[HLE17] ordered ZnSe0.5Te0.5 (P3m1): CBM effective mass = 0.16 m0
[r2SCAN] Pt3Si2 (Cmcm): crystallographic density D_x = 14.21 g cm⁻³, average nearest-neighbor distance = 2.486 angstrom, a = 3.267 angstrom, lattice parameter b = 12.13 angstrom, lattice constant c = 7.566 angstrom, mean separation ⟨d⟩ between silicon and its 7 closest neighbors = 2.527 angstrom